Q: What does mBEEF give for SrHOCl (P63mc)?
A: The mean electron mass is 0.45 m_e.

Q: What does TASK give for K2InBiI6 (No. 146)?
A: The mean electron mass is 0.41 m_e.

When unstrained Ne (solid, Fm-3m) is measured, the electron mass is 0.5 m_e (from Wannier series of methyl iodide impurity, impurity absorption spectra).
Task: estimate the r2SCAN+D3(BJ) result for Ne (Im-3m) (+2% biaxial strain in the (001) plane).
Answer: mean electron mass 0.76 m_e

Task: estimate the vdW-DF-cx result for AgZn2AlTe4 (No. 121).
Answer: mean electron mass 0.09 m_e